Simulation summary

When Au3 La1 Pd1 (space group P2₁/m) is calculated with DFT-r2SCAN, the atomic volume is 20.8 A^3/atom.